Simulation summary

PET-OMat-S (machine-learned potential) run on Nb5Mo (space group Cmmm) finished: Hill-averaged shear modulus G_H = 18.99 GPa, VRH Young's modulus = 55.04 GPa, isotropic Poisson ratio (VRH) = 0.449, longitudinal wave velocity of the polycrystalline aggregate = 4.872 km/s, transverse elastic wave velocity in the polycrystal = 1.477 km/s, Debye temperature from elastic wave velocities = 191.8 K
PET-OMat-S (machine-learned potential) run on chromium cobalt boride Cr2CoB2 (space group Immm) finished: Hill-averaged shear modulus G_H = 182.4 GPa, VRH Young's modulus = 449.2 GPa, isotropic Poisson ratio (VRH) = 0.231, longitudinal wave velocity of the polycrystalline aggregate = 8.636 km/s, transverse elastic wave velocity in the polycrystal = 5.107 km/s, Debye temperature from elastic wave velocities = 817.0 K
PET-OMat-S (machine-learned potential) run on Zr-Co-Ga compound ZrCoGa2 (space group Cmcm) finished: Hill-averaged shear modulus G_H = 58.99 GPa, VRH Young's modulus = 153.7 GPa, isotropic Poisson ratio (VRH) = 0.303, longitudinal wave velocity of the polycrystalline aggregate = 5.196 km/s, transverse elastic wave velocity in the polycrystal = 2.763 km/s, Debye temperature from elastic wave velocities = 368.2 K
PBEsol run on Ti3Si (space group Pm-3n), on the lattice of V3Si (remark: doubtful) finished: Hill-averaged shear modulus G_H = 95.18 GPa, VRH Young's modulus = 254.7 GPa, C12 = 173.7 GPa, isotropic Poisson ratio (VRH) = 0.338, longitudinal wave velocity of the polycrystalline aggregate = 8.315 km/s, transverse elastic wave velocity in the polycrystal = 4.115 km/s
SevenNet-0 (machine-learned potential) run on Nb-Ru-Co compound NbRuCo2 (space group I4/mmm) (remark: doubtful: it relaxed to a cell whose proportions differ from the given one's by over 8%) finished: Hill-averaged shear modulus G_H = 46.55 GPa, VRH Young's modulus = 130.5 GPa, C11 = 285.9 GPa, C12 = 206.8 GPa, C13 = 197.4 GPa, C33 = 234.5 GPa
SevenNet-l3i5 (machine-learned potential) run on La-Ga-Pb compound La6GaPb2 (space group Amm2) (remark: doubtful: it relaxed to a cell whose proportions differ from the given one's by over 8%) finished: Hill-averaged shear modulus G_H = 8.57 GPa, VRH Young's modulus = 23.97 GPa, isotropic Poisson ratio (VRH) = 0.398, longitudinal wave velocity of the polycrystalline aggregate = 2.644 km/s, transverse elastic wave velocity in the polycrystal = 1.089 km/s, Debye temperature from elastic wave velocities = 113.7 K
SevenNet-l3i5 (machine-learned potential) run on Ca2Ge4Se3S3 (space group P2/m) finished: Hill-averaged shear modulus G_H = 27.71 GPa, VRH Young's modulus = 68.78 GPa, isotropic Poisson ratio (VRH) = 0.241, longitudinal wave velocity of the polycrystalline aggregate = 4.411 km/s, transverse elastic wave velocity in the polycrystal = 2.577 km/s, Debye temperature from elastic wave velocities = 297.7 K
r2SCAN run on GaTlF6 (space group R-3) finished: Hill-averaged shear modulus G_H = 24.67 GPa, VRH Young's modulus = 59.78 GPa, C11 = 59.29 GPa, C12 = 3.62 GPa, C13 = 32.38 GPa
MACE-MPA-0 (machine-learned potential) run on Ca-Pd-Au-In compound Ca2PdAu3In2 (space group P3m1) finished: Hill-averaged shear modulus G_H = 24.51 GPa, VRH Young's modulus = 64.72 GPa, C11 = 101.9 GPa, C12 = 55.27 GPa, C13 = 37.91 GPa, C33 = 82.33 GPa
PET-OMAD-S (machine-learned potential) run on Pt-Pd-Ag-In compound PtPdAgIn (space group Pmmm) finished: Hill-averaged shear modulus G_H = 53.83 GPa, VRH Young's modulus = 144.9 GPa, isotropic Poisson ratio (VRH) = 0.346, longitudinal wave velocity of the polycrystalline aggregate = 4.130 km/s, transverse elastic wave velocity in the polycrystal = 2.003 km/s, Debye temperature from elastic wave velocities = 264.8 K
MACE-MPA-0 (machine-learned potential) run on U-Ru-Sn compound URuSn5 (space group P4/mmm) finished: Hill-averaged shear modulus G_H = 31.97 GPa, VRH Young's modulus = 85.58 GPa, C11 = 143.4 GPa, C12 = 59.19 GPa, C13 = 65.99 GPa, C33 = 125.7 GPa
PET-MAD-S 1.6 (machine-learned potential) run on Y-Sc-Mg compound YScMg6 (space group P4/mmm) finished: Hill-averaged shear modulus G_H = 17.82 GPa, VRH Young's modulus = 46.71 GPa, C11 = 52.76 GPa, C12 = 31.76 GPa, C13 = 38.84 GPa, C33 = 44.91 GPa
PET-OMAD-S (machine-learned potential) run on Zn4Pb3SiAs8 (space group C2) finished: Hill-averaged shear modulus G_H = 23.74 GPa, VRH Young's modulus = 62.25 GPa, isotropic Poisson ratio (VRH) = 0.311, longitudinal wave velocity of the polycrystalline aggregate = 3.714 km/s, transverse elastic wave velocity in the polycrystal = 1.945 km/s, Debye temperature from elastic wave velocities = 221.6 K
SevenNet-l3i5 (machine-learned potential) run on titanium tungsten nitride TiWN (space group P4/nmm) finished: Hill-averaged shear modulus G_H = 130.8 GPa, VRH Young's modulus = 343.4 GPa, C11 = 428.7 GPa, C12 = 225.4 GPa, C13 = 213.9 GPa, C33 = 624.5 GPa
MACE-MPA-0 (machine-learned potential) run on dilithium oxide (space group P42/mnm) finished: Hill-averaged shear modulus G_H = 30.54 GPa, VRH Young's modulus = 78.92 GPa, C11 = 71.37 GPa, C12 = 63.28 GPa, C13 = 36.96 GPa, C33 = 167.5 GPa [expt.: Li2O (Fm-3m): Young's modulus = 140 GPa (ceramic)]
PET-OMat-S (machine-learned potential) run on strontium bismuth iodide Sr2BiI (space group P4/mmm), at the lattice parameters of Ca2BiI finished: Hill-averaged shear modulus G_H = 18.32 GPa, VRH Young's modulus = 48.36 GPa, C11 = 60.35 GPa, C12 = 48.07 GPa, C13 = 13.70 GPa, C33 = 137.0 GPa
MEAM (force field) run on Pd3Cu7 (space group C2/m) finished: Hill-averaged shear modulus G_H = 51.55 GPa, VRH Young's modulus = 139.8 GPa, isotropic Poisson ratio (VRH) = 0.356, longitudinal wave velocity of the polycrystalline aggregate = 4.701 km/s, transverse elastic wave velocity in the polycrystal = 2.223 km/s, Debye temperature from elastic wave velocities = 323.8 K
r2SCAN+D3(BJ) run on In4Te2SeS (space group R3m) finished: Hill-averaged shear modulus G_H = 14.46 GPa, VRH Young's modulus = 36.50 GPa, C11 = 64.13 GPa, C12 = 20.38 GPa, C13 = 13.01 GPa
MACE-MPA-0 (machine-learned potential) run on Fe-Ni compound Fe2Ni7 (space group P-31m) finished: Hill-averaged shear modulus G_H = 89.53 GPa, VRH Young's modulus = 232.9 GPa, isotropic Poisson ratio (VRH) = 0.300, longitudinal wave velocity of the polycrystalline aggregate = 6.032 km/s, transverse elastic wave velocity in the polycrystal = 3.222 km/s, Debye temperature from elastic wave velocities = 479.2 K
PBEsol run on SnFeLaBaO6 (space group Pc) (remark: not the ground state) finished: Hill-averaged shear modulus G_H = 68.31 GPa, VRH Young's modulus = 178.8 GPa, maximum site-projected spin moment = 3.862 μB, isotropic Poisson ratio (VRH) = 0.308, longitudinal wave velocity of the polycrystalline aggregate = 5.961 km/s, transverse elastic wave velocity in the polycrystal = 3.138 km/s
PET-OMat-S (machine-learned potential) run on Al2NiIr2MnHf2 (space group P-4m2), at the lattice parameters of Ti2MnIr2NiAl2 finished: Hill-averaged shear modulus G_H = 96.44 GPa, VRH Young's modulus = 260.1 GPa, C11 = 427.9 GPa, C12 = 192.6 GPa, C13 = 238.3 GPa, C33 = 377.3 GPa
GFN1-xTB (tight binding) run on vanadium tungsten carbide V3WC4 (space group P4/mmm) finished: Hill-averaged shear modulus G_H = 139.7 GPa, VRH Young's modulus = 358.7 GPa, C11 = 475.1 GPa, C12 = 231.9 GPa, C13 = 123.6 GPa, C33 = 575.8 GPa
MACE-MPA-0 (machine-learned potential) run on Nb-Mo-Co compound Nb4Mo2Co7 (space group R3m) finished: Hill-averaged shear modulus G_H = 81.46 GPa, VRH Young's modulus = 216.1 GPa, C11 = 317.2 GPa, C12 = 151.7 GPa, C13 = 145.8 GPa, C33 = 351.3 GPa
PET-OMat-S (machine-learned potential) run on Sc2S2Te (space group Immm) finished: Hill-averaged shear modulus G_H = 27.70 GPa, VRH Young's modulus = 68.77 GPa, isotropic Poisson ratio (VRH) = 0.241, longitudinal wave velocity of the polycrystalline aggregate = 4.687 km/s, transverse elastic wave velocity in the polycrystal = 2.736 km/s, Debye temperature from elastic wave velocities = 307.8 K